Simulation summary

formula, symmetry, theory, mean atomic volume [Å^3/atom]
Mo₇Ir₃, P3m1, MACE-MPA-0 (machine-learned potential), 15.2
ordered Sn₀.₂₅Si₀.₇₅O₂, C2/m, PET-OMat-S (machine-learned potential), 9.1